First-principles data

| crystal | space group | case | theory | remark | result |
|---|---|---|---|---|---|
| MgGa2 | P63/mmc | r2SCAN structure | r2SCAN + Boltzmann transport with a constant relaxation time | this method missed its lab check on Hall coefficients for a constant mean free path | initial slope dρ_H/dB of the ordinary Hall resistivity for B ∥ a at 295 K (negative if electron-like) -2.73 ×10⁻¹⁰ m³/C; ordinary part of the weak-field Hall coefficient at 295 K for H//c (R$_H$ < 0 if electron-like) -1.57 ×10⁻¹⁰ m³/C; directional mean of the ordinary Hall coefficient for ω$_{cτ}$ ≪ 1 at 295 K (R$_H$ < 0 for electrons) -2.35 ×10⁻¹⁰ m³/C |
| the reaction 2 Ni(tmeda)Cl2(g) + SiH4(g) → Ni2Si(s) + 2 tmeda(g) + 4 HCl(g) | - | tmeda: tetramethylethylenediamine | CCSD(T) with measured sublimation enthalpies and rev-vdW-DF2's formation energy of the solid | - | ΔH(298 K) of reaction 1.05 eV |
| [Sn(C$_2$H$_6$O$_7$P$_2$)(H$_2$O)$_3$] species in an aqueous medium | - | roughly square pyramidal, singlet, ligand bound by 2 phosphoryl O, protonated at alcohol O and phosphoryl O ×2; ligand, in any protonation state: 1-hydroxyethane-1,1-diphosphonate | ωB97M-V/SMD//B3LYP-D4 with no outer waters | - | orbital energy of the HOMO -9.764 eV; ε$_{LUMO}$ (orbital may be diffuse) 0.684 eV; continuum solvation free energy ΔG$_{solv}$ -225.7 kJ/mol; electric dipole moment (μ) 20.94 D |
| vanadium (V) | Im$\bar{3}$m, cubic | bound vacancy–oxygen pair, vacancies in thermal equilibrium, O$_2$ partial pressure of 1 bar, neglecting compound formation | RPBE on rescaled r2SCAN geometries | not checked against measurements; run without spin, though r2SCAN would give the crystal moments; beyond the dilute limit, so only a formal value | log10 of the equilibrium concentration of dissolved O in atoms per host atom at 100 °C 21.6; log10 of the equilibrium concentration of dissolved O in atoms per host atom at 400 °C 10.2; log10 of the equilibrium concentration of dissolved O in atoms per host atom at 800 °C 5.0 |
| quartz (silica) | P3$_2$21, trigonal | vanadium atom occupying a Si lattice site | HSE | this method missed its lab check | maximum stable charge state, q$_{max}$ 1 e; lowest stable net charge -1 e |
| wurtzite cadmium sulfide | P6$_3$mc, hexagonal | $\mathrm{Cr_{Cd}}$ | DD-RSH-CAM | - | minimum Cr–S interatomic distance in charge state +1 2.33 angstrom; Cr displacement from the ideal lattice site, charge state +1 0.11 angstrom; minimum Cr–S interatomic distance in charge state 0 2.45 angstrom; Cr displacement from the ideal lattice site, charge state 0 0.01 angstrom |
| wurtzite GaN with Ca on 8.33% of the cation sites and Si on 8.33% of the cation sites | - | (0001) film at -2% biaxial strain, one quasi-random Ga40Ca4Si4N48 cell, single domain | GGA-PBEsol | not checked against measurements | piezoelectric tensor component e$_{33}$ 0.45 C/m²; piezoelectric tensor component e$_{31}$ -0.55 C/m²; piezoelectric tensor component e$_{15}$ -0.46 C/m²; thin-film piezoelectric stress constant e31,f (clamped) -0.69 C/m² |
| amorphous gallium-zinc oxide (2:1 Ga:Zn) | - | Zn atom (neighbours O at 1.94, 2.02 and 2.02 Å; H at 1.80 Å; nearest metal Ga at 2.78 Å; 1.8 Å from the defect) at an O vacancy holding one H (charge 0; as H on metal; the missing O was bonded to 2 Ga and 1 Zn; nearest metals Ga at 1.7 Å, Ga at 2.1 Å, Zn at 2.2 Å, Ga at 3.1 Å and Ga at 3.3 Å) | LAK on r2SCAN geometries | a learned potential made the glass; it may ionize in a larger cell; this form is never the stable one in HSE06 | s-channel spin population in the atom's projector augmented-wave sphere 0.011 electrons; spin-up minus spin-down p occupancy of the atom's PAW sphere 0.010 electrons; d component of the site-projected spin magnetisation (PAW sphere) 0.002 electrons |
| N occupying the oxygen site in amorphous 1:1:2 In-Ga-Zn oxide | - | O site, originally CN = 4 with r(O–Zn) = 1.97, 2.07 Å and r(O–In) = 2.13, 2.29 Å, E$_C$ − E$_F$ = 0, w.r.t. ½N$_2$ and ½O$_2$ | r²SCAN | a learned potential made the glass; not checked against measurements, and a related check on crystals missed; a single hole may be bound too weakly; one site in one model | formation energy in charge state 0 4.74 eV |
| F occupying the oxygen site in amorphous 1:3:6 In-Ga-Zn oxide | - | charge -1, as a fluoride ion, with two electrons trapped near it, with F bonded to Ga at 2.19 Å, In at 2.21 Å, Zn at 2.37 Å | r²SCAN | a learned potential made the glass | highest local vibrational mode frequency of the defect (harmonic, frozen host) 300 cm-1; Bader charge on that F atom -0.82 e |
| the reaction SiIOH* → OH* + SiI* on Si-terminated hexagonal MoSi2(10-11) | - | - | r2SCAN+rVV10//rev-vdW-DF2 | not checked against measurements | ΔE$_{rxn}$ (species adsorbed separately) -0.37 eV |
| free pair of neutral manganese and cobalt atoms | - | ΔE = E$_{pair}$ − ΣE_atom, lowest electronic state identified | scalar-relativistic r2SCAN | not checked against measurements; r2SCAN's free Co atom has a configuration that isn't the lowest in CCSD(T) | interaction energy at a separation of 1.4 Å 6.014 eV; interaction energy at a separation of 1.5 Å 3.092 eV; interaction energy at a separation of 1.6 Å 1.496 eV; interaction energy at a separation of 1.8 Å -0.401 eV; interaction energy at a separation of 2 Å -1.068 eV |
| gas-phase dissociative electron attachment e⁻ + SiH3(CH2SiMe3) → SiH3 + CH2SiMe3⁻ | - | - | r2SCAN-D4//ωB97X-D3(BJ) | not checked against measurements | thermodynamic energy threshold E$_{thr}$ at 0 K 2.75 eV |
| polar Pca2₁ HfO$_2$ containing Sb on 18.8% of cation sites together with compensating O-site vacancies on 4.69% of O sites | - | 0 GPa, Hf$_{26}$Sb$_6$O$_{61}$ quasirandom supercell, single configuration | r2SCAN+rVV10 | - | effective coordination number of Sb 4.3; average bond length of Sb 2.122 angstrom; effective coordination number of Hf 6.4; average bond length of Hf 2.121 angstrom; effective coordination number of O 3.2; average bond length of O 2.122 angstrom |
| gaseous ZrH2F | - | name: fluorodihydridozirconium | CCSD(T)//ωB97X-D3(BJ) | not checked against measurements; spin-contaminated | EA_vert 0.67 eV |
| gaseous C2N2 | - | name: cyanogen | ωB97M-V//ωB97X-D3(BJ) | - | E(cation//cation) − E(cation//neutral) -0.17 eV |
| hafnium oxide (HfO$_2$) | P2$_1$/c, monoclinic | baddeleyite, a < b < c, β = 100°, (100) biaxial loading, ε$_{xx}$ = ε$_{yy}$ > 0, σ$_{zz}$ = 0 with z normal to the plane | r²SCAN | - | d(Hf–O) of the most stretched bond at biaxial strain ε = 5% 2.509 angstrom; d(Hf–O) of the most stretched bond at biaxial strain ε = 5.2% 2.558 angstrom; d(Hf–O) of the most stretched bond at biaxial strain ε = 5.5% 3.885 angstrom; d(Hf–O) of the most stretched bond at biaxial strain ε = 6% 4.018 angstrom |
| first intermediate in the aqueous oxidation of the In-P bond of In(OH)2(H2O)-PH2 (a cluster model of InP) by HO2⁻ | - | 3 further explicit waters, etchant at 1 mol/L, multistep oxidation; at this point: with the bond whole and no new group other than water on the metal after the oxidant has split | ωB97M-V/SMD//B3LYP-D4 | - | Wiberg bond index of the In–P bond to the leaving group 0.68; IAO partial charge of the central In 1.38 e; IAO charge on the leaving P 0.85 e |
| the gas-phase reaction [Sr(acac)2]2 → 2 Sr(acac)2 | - | acac: acetylacetonato | ωB97M-V//PBE0-D3(BJ) | not checked against measurements | ΔH_298K of dissociation 176.0 kJ/mol; reaction Gibbs free energy at 298 K and 1 bar 122 kJ/mol; reaction Gibbs free energy at 500 K and 1 bar 82 kJ/mol; reaction Gibbs free energy at 700 K and 1 bar 43 kJ/mol |
| gas-phase reaction SnBr4 + H2O → SnBr3(OH) + HBr | - | - | transition-state theory on ωB97M-V//PBE0-D3(BJ) | not checked against measurements; the barrier from the reactants' complex may be much higher | common logarithm of the pseudo-unimolecular rate constant in s⁻¹ at 200 °C with the co-reactant at 100 Pa -5.3; common logarithm of the pseudo-unimolecular rate constant in s⁻¹ at 300 °C with the co-reactant at 100 Pa -3.7; common logarithm of the pseudo-unimolecular rate constant in s⁻¹ at 400 °C with the co-reactant at 100 Pa -2.6 |
| free pair of neutral potassium and tungsten atoms | - | lowest-energy state found, classical scattering from the repulsive branch, as a function of c.m. collision energy | scalar-relativistic PBE0 | not checked against measurements | momentum-transfer cross section at 100 eV 4.30 Å²; momentum-transfer cross section at 300 eV 2.65 Å²; momentum-transfer cross section at 1000 eV 1.43 Å²; momentum-transfer cross section at 3000 eV 0.744 Å² |
| intermetallic CuPd | Pm$\bar{3}$m, cubic | slip along [001] on the (100) plane | r²SCAN | not checked against measurements | γ$_{us}$ (normal relaxation only) 1229 mJ/m²; normalized displacement at the GSFE curve maximum, with atoms relaxed only normal to the fault plane 0.5; ideal shear strength (atoms relaxed only normal to the slip plane) 14.92 GPa |
| gaseous SiFCl⁺ | - | doublet, cation of: chlorofluorosilylene | ωB97X-D3(BJ) | - | d(Si–F) 1.546 angstrom; d(Si–Cl) 1.951 angstrom; Cl–Si–F angle 121 ° |
| reaction SiH2Cl* → SiHCl* + H* on Si-terminated ZrSi2(021) (axes c < a < b) | - | - | harmonic transition-state theory on r2SCAN+rVV10//rev-vdW-DF2 | the same calculation in rev-vdW-DF2 missed its lab check on barriers | log10 of the forward rate coefficient in s⁻¹ at 200 °C 8.2; log10 of the forward rate coefficient in s⁻¹ at 300 °C 9.0; log10 of the forward rate coefficient in s⁻¹ at 400 °C 9.6; log10 of the reverse rate coefficient in s⁻¹ per surface site at 300 °C, for unit coverages of the reacting species 5.2 |